1. elementary step CH2CH(CH2)O* + * → CH2CHCH2* + O* on Mo(111): r²SCAN+rVV10//rev-vdW-DF2 (remark: not checked against measurements) reaction energy at infinite separation of the adsorbed species -1.31 eV